Q: What does r2SCAN+D3(BJ) give for Zr2C in P-31m?
A: The formation energy from the elements is -0.7 eV/atom.

Task: estimate the TM result for Zn2GeSiP4 in I-42m (remark: doubtful: it includes the strain energy of another functional's geometry).
Answer: formation energy from the elements -0.2 eV/atom

Q: What does PBEsol+SOC give for RhLuH6 in R-3m (remark: doubtful: it includes the strain energy of another functional's geometry)?
A: The formation energy from the elements is -0.4 eV/atom.

Task: estimate the SevenNet-l3i5 (machine-learned potential) result for Cs2H6GeO6 in R-3 (remark: doubtful: it relaxed to a cell whose proportions differ from the given one's by over 8%).
Answer: formation energy from the elements -1.3 eV/atom

Task: estimate the DFT-r2SCAN result for C2MgN2S2 in P21/c (remark: doubtful: it includes the strain energy of another functional's geometry).
Answer: formation energy from the elements -0.3 eV/atom

Q: What does MS1 give for ZnY2GeO6 in R-3?
A: The formation energy from the elements is -2.7 eV/atom.

Q: What does DFT-PBEsol give for GaAl2InAsSb3 in Pm?
A: The formation energy from the elements is -0.1 eV/atom.

Q: What does r2SCAN+D3(BJ)-ATM give for ZnCsI3 in Cmc21 (remark: doubtful: it includes the strain energy of another functional's geometry)?
A: The formation energy from the elements is -1.4 eV/atom.

Q: What does DFT (LDA) give for chalcopyrite GaAgSe2?
A: The formation energy from the elements is -0.4 eV/atom.
Experiment gives it a formation enthalpy of -239.4 kJ/mol (298 K, EMF).

Task: estimate the DFT (LDA) result for GaAlBSb3 in Imm2 (remark: doubtful: it includes the strain energy of another functional's geometry).
Answer: formation energy from the elements 0.2 eV/atom

Task: estimate the PET-OMat-S (machine-learned potential) result for MgNiSc in P-62m.
Answer: formation energy from the elements -0.3 eV/atom

Task: estimate the DFT-HSE06 result for VCu2LiSe4 in P-42m.
Answer: formation energy from the elements -0.8 eV/atom